wurtzite BeO in P63mc, interstitial Na, in the lowest form on its migration path
functional: HSE
remark: not checked against measurements
trace of the relaxation volume tensor for q = +1, EF at the VBM: 14.2 Å3
relaxation volume of the defect with charge +1, electron chemical potential at the CBM: 22.2 Å3

rhombohedral LaAlO₃, complex of Hf replacing Al and a missing Al atom, minimum-energy configuration at every charge state
functional: HSE
remark: rough, as the host's stress is far from linear; not checked against measurements
trace of the relaxation volume tensor for q = -2, EF at the VBM: 24.1 Å3
relaxation volume of the defect with charge -2, electron chemical potential at the CBM: 27.0 Å3
slope of defect formation energy vs. (001) biaxial tensile strain, charge state -2, Fermi level at VBM: -486 meV/%
strain derivative of the defect formation energy for uniaxial stress along [100] (tensile strain positive), charge state -2, EF at the VBM, minimum over defect orientations: -120 meV/%
maximum strain derivative of the defect formation energy over orientations, uniaxial tension along [100], charge state -2, Fermi level at the VBM: -99 meV/%